Computed values

According to r2SCAN, Gd2HfO5 in C2/c (at 600 K) has a cutoff frequency for 50% of the phonon heat transport in 100 nm grains of 73 cm^-1 and a cutoff frequency for 90% of the phonon heat transport in 100 nm grains of 365 cm^-1. At the r2SCAN+rVV10 level, Cs2Pd3Te4 in Fmmm (at 300 K) shows a cutoff frequency for 50% of the phonon heat transport in 100 nm grains of 30 cm^-1 and a cutoff frequency for 90% of the phonon heat transport in 100 nm grains of 68 cm^-1. At the r2SCAN level, Li2BeSiO4 in C2221 (at 300 K) shows a cutoff frequency for 50% of the phonon heat transport in 100 nm grains of 118 cm^-1 and a cutoff frequency for 90% of the phonon heat transport in 100 nm grains of 322 cm^-1. According to r2SCAN+rVV10, Sr2BiGaSe5 in Cmc21 (at 300 K) has a cutoff frequency for 50% of the phonon heat transport in 100 nm grains of 41 cm^-1 and a cutoff frequency for 90% of the phonon heat transport in 100 nm grains of 124 cm^-1. According to r2SCAN, Cu3MoS4 in P-43m (at 600 K) has a cutoff frequency for 50% of the phonon heat transport in 100 nm grains of 44 cm^-1 and a cutoff frequency for 90% of the phonon heat transport in 100 nm grains of 86 cm^-1. According to r2SCAN, Ca2GaAlO5 in Ima2 (at 600 K) has a cutoff frequency for 50% of the phonon heat transport in 100 nm grains of 86 cm^-1 and a cutoff frequency for 90% of the phonon heat transport in 100 nm grains of 478 cm^-1. According to r2SCAN, Gd2OS2 in P21/c (at 600 K) has a cutoff frequency for 50% of the phonon heat transport in 100 nm grains of 52 cm^-1 and a cutoff frequency for 90% of the phonon heat transport in 100 nm grains of 153 cm^-1. According to r2SCAN, TaMnIrAl in F-43m (at 600 K) has a cutoff frequency for 50% of the phonon heat transport in 100 nm grains of 99 cm^-1 and a cutoff frequency for 90% of the phonon heat transport in 100 nm grains of 171 cm^-1. According to r2SCAN, CaScAlSiO6 in P21/c (at 600 K) has a cutoff frequency for 50% of the phonon heat transport in 100 nm grains of 97 cm^-1 and a cutoff frequency for 90% of the phonon heat transport in 100 nm grains of 346 cm^-1. At the r2SCAN level, Mg2CdZn2S5 in I-4m2 (at 300 K) shows a cutoff frequency for 50% of the phonon heat transport in 100 nm grains of 73 cm^-1 and a cutoff frequency for 90% of the phonon heat transport in 100 nm grains of 156 cm^-1. At the r2SCAN+rVV10 level, MnGaSe3 in Cmc21 (at 300 K) shows a cutoff frequency for 50% of the phonon heat transport in 100 nm grains of 59 cm^-1 and a cutoff frequency for 90% of the phonon heat transport in 100 nm grains of 104 cm^-1. According to r2SCAN, SrAuO2 in C2/m (at 300 K) has a cutoff frequency for 50% of the phonon heat transport in 100 nm grains of 68 cm^-1 and a cutoff frequency for 90% of the phonon heat transport in 100 nm grains of 284 cm^-1. At the r2SCAN level, BaNi2S4 in P21/m (at 300 K) shows a cutoff frequency for 50% of the phonon heat transport in 100 nm grains of 61 cm^-1 and a cutoff frequency for 90% of the phonon heat transport in 100 nm grains of 204 cm^-1. At the r2SCAN+U+rVV10 level, NiCo5O12 in P-1 (at 300 K) shows a cutoff frequency for 50% of the phonon heat transport in 100 nm grains of 191 cm^-1 and a cutoff frequency for 90% of the phonon heat transport in 100 nm grains of 353 cm^-1. At the r2SCAN+rVV10 level, Rb2PrCl5 in Pnma (at 300 K) shows a cutoff frequency for 50% of the phonon heat transport in 100 nm grains of 32 cm^-1 and a cutoff frequency for 90% of the phonon heat transport in 100 nm grains of 93 cm^-1. According to r2SCAN, KSmHP3O10 in P-1 (at 600 K) has a cutoff frequency for 50% of the phonon heat transport in 100 nm grains of 44 cm^-1 and a cutoff frequency for 90% of the phonon heat transport in 100 nm grains of 477 cm^-1. At the r2SCAN+U+rVV10 level, CaMn3Cl8 in R-3m (at 300 K) shows a cutoff frequency for 50% of the phonon heat transport in 100 nm grains of 54 cm^-1 and a cutoff frequency for 90% of the phonon heat transport in 100 nm grains of 115 cm^-1. According to r2SCAN+U, double perovskite La2NiTiO6 (at 300 K) has a cutoff frequency for 50% of the phonon heat transport in 100 nm grains of 64 cm^-1 and a cutoff frequency for 90% of the phonon heat transport in 100 nm grains of 229 cm^-1. At the r2SCAN+rVV10 level, BaCa4Se5 in C2/m (at 600 K) shows a cutoff frequency for 50% of the phonon heat transport in 100 nm grains of 63 cm^-1 and a cutoff frequency for 90% of the phonon heat transport in 100 nm grains of 127 cm^-1. According to r2SCAN, RhSbS in Pca21 (at 300 K) has a cutoff frequency for 50% of the phonon heat transport in 100 nm grains of 86 cm^-1 and a cutoff frequency for 90% of the phonon heat transport in 100 nm grains of 147 cm^-1. At the r2SCAN level, SrGeN2 in C2/c (at 600 K) shows a cutoff frequency for 50% of the phonon heat transport in 100 nm grains of 93 cm^-1 and a cutoff frequency for 90% of the phonon heat transport in 100 nm grains of 317 cm^-1. According to r2SCAN+U, α-MnF4 (at 600 K) has a cutoff frequency for 50% of the phonon heat transport in 100 nm grains of 49 cm^-1 and a cutoff frequency for 90% of the phonon heat transport in 100 nm grains of 204 cm^-1. At the r2SCAN level, TaON in I41md (at 300 K) shows a cutoff frequency for 50% of the phonon heat transport in 100 nm grains of 115 cm^-1 and a cutoff frequency for 90% of the phonon heat transport in 100 nm grains of 261 cm^-1. At the r2SCAN level, BaGeN2 in Cmce (at 600 K) shows a cutoff frequency for 50% of the phonon heat transport in 100 nm grains of 70 cm^-1 and a cutoff frequency for 90% of the phonon heat transport in 100 nm grains of 631 cm^-1. According to r2SCAN+U, Mg6MnVO8 in P4/mmm (at 300 K) has a cutoff frequency for 50% of the phonon heat transport in 100 nm grains of 174 cm^-1 and a cutoff frequency for 90% of the phonon heat transport in 100 nm grains of 360 cm^-1. At the r2SCAN level, LaCu2O4 in C2/c (at 300 K) shows a cutoff frequency for 50% of the phonon heat transport in 100 nm grains of 79 cm^-1 and a cutoff frequency for 90% of the phonon heat transport in 100 nm grains of 205 cm^-1. According to r2SCAN+U, Rb3Sr2UO6 in C2/m (at 600 K) has a cutoff frequency for 50% of the phonon heat transport in 100 nm grains of 66 cm^-1 and a cutoff frequency for 90% of the phonon heat transport in 100 nm grains of 395 cm^-1. At the r2SCAN level, Cr2ZrS4 in C2/m (at 300 K) shows a cutoff frequency for 50% of the phonon heat transport in 100 nm grains of 80 cm^-1 and a cutoff frequency for 90% of the phonon heat transport in 100 nm grains of 164 cm^-1. According to r2SCAN, Zn2PtO4 in Imma (at 300 K) has a cutoff frequency for 50% of the phonon heat transport in 100 nm grains of 80 cm^-1 and a cutoff frequency for 90% of the phonon heat transport in 100 nm grains of 230 cm^-1. According to r2SCAN, ε-VO(PO4) in Cc (at 300 K) has a cutoff frequency for 50% of the phonon heat transport in 100 nm grains of 90 cm^-1 and a cutoff frequency for 90% of the phonon heat transport in 100 nm grains of 356 cm^-1. According to r2SCAN, Y3CrS6 in Pnnm (at 600 K) has a cutoff frequency for 50% of the phonon heat transport in 100 nm grains of 77 cm^-1 and a cutoff frequency for 90% of the phonon heat transport in 100 nm grains of 178 cm^-1. At the r2SCAN level, PrEr3S6 in P21/m (at 300 K) shows a cutoff frequency for 50% of the phonon heat transport in 100 nm grains of 58 cm^-1 and a cutoff frequency for 90% of the phonon heat transport in 100 nm grains of 115 cm^-1.